First-principles data

GeBO2 (C2)
functional: AFQMC on cohesion (against r2SCAN)
change in cohesive energy on going from DFT to auxiliary-field QMC: -0.08 eV/atom

CaCuMgVSe4 (P1)
functional: r2SCAN
remark: the magnetic order is undecided
magnetization M: 0.25 μB per atom